According to VASP (HSE06, coarse mesh), GaIn3As4 under +2% strain has a common logarithm of the Auger coefficient for the direct ehh process of -27.88 cm⁶/s and a lowest X- or L-valley energy relative to the Γ conduction-band minimum of 0.689 eV.
According to golden rule with model ε(q) on k·p from HSE with spin-orbit coupling, exact exchange interpolated by composition, InSb under −0.4% strain has a common logarithm of the Auger coefficient for the direct ehh process of -26.22 cm⁶/s.
According to VASP (HSE06, coarse mesh), GaIn3Sb4 at −1.2% strain has a common logarithm of the Auger coefficient for the direct ehh process of -26.29 cm⁶/s and a lowest X- or L-valley energy relative to the Γ conduction-band minimum of 0.217 eV.
According to VASP (HSE06, coarse mesh), InAs under +1.25% strain has a common logarithm of the Auger coefficient for the direct ehh process of -27.39 cm⁶/s and a lowest X- or L-valley energy relative to the Γ conduction-band minimum of 1.19 eV.